Within ωB97M-V//ωB97X-D3(BJ), gaseous La(SiH3)Cl (name: chloro(silyl)lanthanum) (remark: not checked against measurements) is found to have an EA_adiab of 1.33 eV.
Within CCSD(T)//ωB97X-D3(BJ), gaseous acac (name: the neutral radical of the acetylacetonato ligand) is found to have an EA_adiab of 2.75 eV.
gaseous Co(SiH3) (name: (silyl)cobalt) was studied in r2SCAN-D4//ωB97X-D3(BJ) (remark: not checked against measurements; the double hybrid and the other functionals disagree; a ground state's spin is unsure), where its EA_adiab equals 0.96 eV and its first VDE of the corresponding monoanion equals 1.19 eV.
Within PBE0-D3(BJ)//ωB97X-D3(BJ), gaseous TeH(vinyl) (name: hydrido(vinyl)tellurium) (remark: not checked against measurements; the ion is at best metastable) is found to have an EA_adiab of -0.19 eV and a first VDE of the corresponding monoanion of 1.24 eV.
gaseous PCl(OiPr) (name: chloro(isopropoxo)phosphorus) was studied in ωB97M-V//ωB97X-D3(BJ) (remark: not checked against measurements), where its EA_adiab equals 1.11 eV.
gaseous WCp (name: (cyclopentadienyl)tungsten) was studied in B2GP-PLYP-D3(BJ)//ωB97X-D3(BJ) (remark: not checked against measurements; a ground state's spin is unsure; a structure keeps a stray imaginary mode; spin-contaminated), where its EA_adiab equals 0.71 eV.
Within PBE0-D3(BJ)//ωB97X-D3(BJ), gaseous SeCl (name: selenium monochloride) (remark: this method's mean absolute error is over its lab check's limit) is found to have an EA_adiab of 2.34 eV.
Within PBE0-D3(BJ)//ωB97X-D3(BJ), gaseous NEtMe (name: ethylmethylaminyl radical) (remark: this method's mean absolute error is over its lab check's limit) is found to have an EA_adiab of 0.49 eV.
Within r2SCAN-D4//ωB97X-D3(BJ), gaseous Ge(NMe2) (name: (dimethylamido)germanium) (remark: not checked against measurements; a ground state's spin is unsure) is found to have an EA_adiab of 0.44 eV and a first VDE of the corresponding monoanion of 0.72 eV.
Within ωB97M-V//ωB97X-D3(BJ), gaseous CH3NHC(CH2)CHC(O)CH3 (remark: not checked against measurements) is found to have an EA_adiab of 1.82 eV.
Within ωB97M-V//ωB97X-D3(BJ), gaseous AsMe(iPr) (name: isopropyl(methyl)arsenic) (remark: not checked against measurements) is found to have an EA_adiab of 0.79 eV.
gaseous Co(NO) (name: nitrosylcobalt) was studied in PBE0-D3(BJ)//ωB97X-D3(BJ) (remark: not checked against measurements; a ground state's spin is unsure; lacks the spin-orbit correction), where its EA_adiab equals 1.35 eV.